Calculated properties

[DFT-r2SCAN] orthorhombic zinc silicon nitride: mh* (Fröhlich model) = 1.9 m_e, Frohlich mass (electron) = 0.35 m_e
[DFT-r2SCAN] CaIrO3-type magnesium metagermanate: mh* (Fröhlich model) = 2.1 m_e, Frohlich mass (electron) = 0.32 m_e
[DFT-r2SCAN] Cu2BeSnTe4 [No. 82]: mh* (Fröhlich model) = 0.32 m_e, Frohlich mass (electron) = 0.20 m_e
[DFT-r2SCAN] SbB3O6 [No. 5]: mh* (Fröhlich model) = 3.1 m_e, Frohlich mass (electron) = 0.92 m_e